{"formula": "WMoO6", "sg": "P4mm", "xc": "PBEsol", "E_rel (reference: P4/nmm ordering, 100% unlike pairs) [meV/atom]": -1.806}